Simulation summary

We ran r²SCAN on Ge (Fd-3m) with Zn on 3.12% of the Ge sites (1.4×10²¹ cm⁻³) (periodic array of neutral dopants, at the undoped r2SCAN lattice, no spin-orbit coupling, conduction band edge taken at L) (remark: not checked against measurements) and found that its spectral weight of the unfolded band at the Fermi surface is 67 %, its relative Zn weight in the band's Fermi-surface states is 4.5 % and its band weight on replaced host atom (undoped, at FS) is 3.1 %. We ran TASK on r²SCAN geometries on Si3Ge (P-4m2) with Tl on 1.04% of the Si sites (3.8×10²⁰ cm⁻³) (ordered alloy, periodic array of neutral dopants, site beside 2 Si and 2 Ge, at the undoped r2SCAN lattice, site symmetry mm2, no spin-orbit coupling) (remark: not checked against measurements; another form is close in energy, and other methods may prefer it) and found that its spectral weight of the unfolded band at the Fermi surface is 66 %, its relative Tl weight in the band's Fermi-surface states is 8.7 % and its band weight on replaced host atom (undoped, at FS) is 0.7 %.